Computed values

| Compound | System | Method | Remark | Standard deviation of the initial-state O 1s core-level shift across atoms [eV] | Lowest O 1s core-electron binding energy (CEBE) shift from the site average in the initial-state picture [eV] | Highest O 1s binding energy shift from the atoms' average in the initial-state approximation [eV] |
|---|---|---|---|---|---|---|
| a-InGaZnO$_4$ (low density, 4.75 g/cc) | 96 O atoms, no defects, quench #5 | DFT (r2SCAN) | not checked against measurements; a learned potential made the glass | 0.35 | -0.75 | 0.91 |